Simulation summary

wolframite-type ScNbO4 by r2SCAN with the gap of HSE06, with independent particles → highest principal long-wave refractive index 2.21, energy of the single oscillator that stands for its dispersion 8.4 eV